Calculated properties

PW91 run on gallium aluminum indium nitride Ga3AlIn2N6 [P31m], under uniaxial strain of +1.5% in the [1-100] direction finished: hole mass (harmonic mean over directions) = 0.379 m_e
PBE run on barium gallium zirconium oxide BaGa2ZrO6 [P4/mmm], at the lattice parameters of BaAl2ZrO6 finished: hole mass (harmonic mean over directions) = 1.049 m_e
rev-vdW-DF2 run on ordered Sn0.5Ge0.5Sb2Te4, 2D sheet, -1% uniaxial strain along the shortest lattice vector finished: hole mass (harmonic mean over directions) = 0.405 m_e
PBE run on AlBi2FeO6 [R3], on the lattice of ScBi2FeO6 (remark: doubtful) finished: hole mass (harmonic mean over directions) = 2.565 m_e
PBE run on gallium phosphide (GaP) [R-3m] finished: hole mass (harmonic mean over directions) = 0.205 m_e; vs measured: GaP (zincblende, F-43m): hole mass = 0.5 m_e (300 K)
PBEsol run on lithium aluminum hafnium oxide LiAlHf2O6 [Pmm2] (remark: doubtful) finished: hole mass (harmonic mean over directions) = 1.900 m_e
revPBE run on CuGaC2O6 [R-3] (remark: doubtful) finished: hole mass (harmonic mean over directions) = 4.787 m_e
PBEsol run on cubic SrTiO3 [Pm-3m], at 4.5 GPa (remark: doubtful) finished: hole mass (harmonic mean over directions) = 1.094 m_e
GFN1-xTB (tight binding) run on B4N3P [Amm2] (remark: doubtful: the gap is so narrow that the bands may be inverted) finished: hole mass (harmonic mean over directions) = 0.571 m_e
PBE run on Al3As2Sb [Cm] finished: hole mass (harmonic mean over directions) = 0.208 m_e
GFN1-xTB (tight binding) run on B2NP [P3m1] finished: hole mass (harmonic mean over directions) = 0.366 m_e, shear modulus (Hill average) = 174.3 GPa, Young's modulus (Hill average) = 412.7 GPa, elastic constant C11 = 435.2 GPa, elastic constant C12 = 85.15 GPa
BLYP run on CdSiMoO6 [P312] (remark: doubtful) finished: hole mass (harmonic mean over directions) = 1.686 m_e
r2SCAN run on In2AlP2As [P3m1] finished: hole mass (harmonic mean over directions) = 0.194 m_e
rev-vdW-DF2 run on ordered SnS1.75Se0.25 [P3m1] finished: hole mass (harmonic mean over directions) = 0.533 m_e
r2SCAN run on GaAl2BN4 [Pmm2] finished: hole mass (harmonic mean over directions) = 2.250 m_e
PBE run on K3As5O9 [P31m] (remark: doubtful) finished: hole mass (harmonic mean over directions) = 2.156 m_e
PBE run on Ge7Si3 [Imm2] finished: hole mass (harmonic mean over directions) = 0.101 m_e
PBE+D3(BJ) run on Cs2AgGaCl6 [P-3m1] (remark: doubtful) finished: hole mass (harmonic mean over directions) = 4.355 m_e
PBE run on WTeMoO9 [P3m1] (remark: doubtful) finished: hole mass (harmonic mean over directions) = 1.569 m_e
PBE run on SiCO4 [C222_1], pressurized to 5 GPa finished: hole mass (harmonic mean over directions) = 1.905 m_e
SCAN run on Al4P3As [Cm] finished: hole mass (harmonic mean over directions) = 0.331 m_e
LDA run on ordered Cd0.6Zn0.4S0.6Se0.4 [R3m], under uniaxial strain of -3% in the [1-100] direction finished: hole mass (harmonic mean over directions) = 0.243 m_e
PBE run on ordered In0.5Al0.5N [Pmn2_1] finished: hole mass (harmonic mean over directions) = 0.419 m_e
GLLB-SC run on T2-MgAl2C2 [P-3m1], (11-20) in-plane biaxial strain of -0.8% (remark: doubtful) finished: hole mass (harmonic mean over directions) = 0.697 m_e
PBE+U run on indium iron oxide InFe3O6 [R3] (remark: doubtful) finished: hole mass (harmonic mean over directions) = 1.515 m_e
PBEsol run on gallium scandium oxide GaSc3O6 [R3], (0001) in-plane biaxial strain of +1% finished: hole mass (harmonic mean over directions) = 1.232 m_e, energy relative to the unstrained cell = 2.361 meV/atom, mean in-plane stress, positive in tension = 3.705 GPa
PBEsol run on ordered Ge2.5Sn0.5N4 [Pm], (100) in-plane biaxial strain of -1% (remark: doubtful) finished: hole mass (harmonic mean over directions) = 3.479 m_e
PBE run on indium gallium aluminum nitride InGa3Al2N6 [P3m1], (0001) in-plane biaxial strain of +1.2% finished: hole mass (harmonic mean over directions) = 0.609 m_e, energy relative to the unstrained cell = 3.699 meV/atom, mean in-plane stress, positive in tension = 4.142 GPa
PBE run on beryllium zinc oxide BeZnO2 [I-42d] finished: hole mass (harmonic mean over directions) = 1.018 m_e
LDA run on In3Al3PAs5 [Cm], under uniaxial strain of -1.5% in the [001] direction finished: hole mass (harmonic mean over directions) = 0.125 m_e
PBE run on Ba3Ti2SnO9 [Amm2], +0.8% uniaxial strain along [001] (remark: doubtful) finished: hole mass (harmonic mean over directions) = 1.372 m_e
r2SCAN run on ordered In0.5Ga0.5N [P3m1] finished: hole mass (harmonic mean over directions) = 0.244 m_e